{"formula": "Ca3Al3NbSi2O14", "sg": "P321", "case": "Ti on Al's site", "xc": "r²SCAN with HSE06 band edges", "emission width at 300 K (hole capture at charge 0) [eV]": 0.72}
{"formula": "SnInSr", "sg": "#194", "case": "(10-10) facet, terminated by 0.5 Sr (out of 2 Sr), with In (out of InSn), Sn (out of InSn), 1.5 Sr (out of 2 Sr) and InSn beneath", "xc": "r²SCAN", "outer atoms move out from slab middle (Sr) [Å]": -0.26}
{"formula": "CrPS4", "sg": "C2/m", "case": "(111) surface, ending in S over S and Cr, from the bulk band edges", "xc": "HSE06", "ionization potential [eV]": 6.43}
{"formula": "MoFe2P12", "sg": "Pbcn", "case": "Mo vacancy", "xc": "r²SCAN with HSE06 band edges", "remark": "further charges may be stable", "unpaired electrons (charge -1)": 1}
{"formula": "ZnBr2", "sg": "#142", "case": "v(Br) center, Wyckoff position 32g (0.01, -0.0, 0.88), chemical potential limit giving the lowest defect formation energy", "xc": "r²SCAN+rVV10 with HSE06 band edges", "formation energy with Fermi level in mid gap [eV]": 1.07}
{"formula": "CdMg3Te4", "sg": "#215", "case": "Li(Cd) center", "xc": "DD-RSH-CAM", "remark": "further charges may be stable", "transition level above valence band (+1/-1) [eV]": 0.61, "transition level below conduction band (+1/-1) [eV]": 2.73}
{"formula": "ErNaS2", "sg": "#166", "case": "v(Er) center, at the allowed chemical potentials that minimize its formation energy", "xc": "r²SCAN with HSE06 band edges", "remark": "further charges may be stable", "formation energy with Fermi level at valence band top (charge +3) [eV]": 1.24, "formation energy with Fermi level at valence band top (charge +2) [eV]": 1.72, "formation energy with Fermi level at valence band top (charge +1) [eV]": 1.99, "formation energy with Fermi level at valence band top (charge 0) [eV]": 3.42, "formation energy with Fermi level at valence band top (charge -1) [eV]": 4.27, "formation energy with Fermi level at valence band top (charge -2) [eV]": 5.37}
{"formula": "AlTaO4", "sg": "I41md", "case": "self-trapped electron", "xc": "r²SCAN", "trapping energy [eV]": 0.26, "level below conduction band [eV]": 1.22, "distortion energy [eV]": 0.96, "hopping barrier [eV]": 0.17}
{"formula": "BiCa4SbO", "sg": "#107", "case": "(110) facet, terminated by a half-occupied layer of Ca, with Ca2BiSbO beneath", "xc": "r²SCAN+rVV10", "computed gap at face [eV]": 1.21}
{"formula": "CrRb2O4", "sg": "#62", "case": "(010) facet, O-terminated, with Rb2CrO2 beneath, from the bulk band edges", "xc": "HSE06", "electron affinity [eV]": 2.79}
{"formula": "Zn2MgS3", "sg": "#36", "case": "(010) facet, Zn2MgS3-terminated, with Zn2MgS3 beneath", "xc": "r²SCAN", "filled surface states above valence top [eV]": 0.12, "tensile surface stress averaged over directions [N/m]": 0.0}
{"formula": "CdErCsTe3", "sg": "#63", "case": "Dy(Cd) center", "xc": "HSE06", "remark": "further charges may be stable; 4f levels left out", "transition level above valence band (+1/0) [eV]": 1.85, "transition level below conduction band (+1/0) [eV]": 0.34}